First-principles data

Within r²SCAN+SOC, a trigonal CuPt₂Si₂Sr(10-10) slab [#164] (14.4 Å thick film) (remark: doubtful: it includes the strain energy of another functional's geometry) is found to have a surface formation energy of 1.65 J m⁻². The (100) surface of Ni2AuZn [Pmmn] (8.5 Å film) was studied in DFT-PBEsol (remark: doubtful: the cells may differ in a second way, such as a distortion that only some of them made, so their differences needn't come from the stated change), where its surface formation energy equals 1.58 J m⁻². Within DFT-PBEsol, the (11-20) surface of IrPtTe6 [R-3] (13.1 Å film) is found to have a surface formation energy of 0.67 J m⁻². Within DFT (r2SCAN), a tetragonal AlGeSc(100) slab [#129] (15.4 Å thick film) is found to have a surface formation energy of 1.23 J m⁻².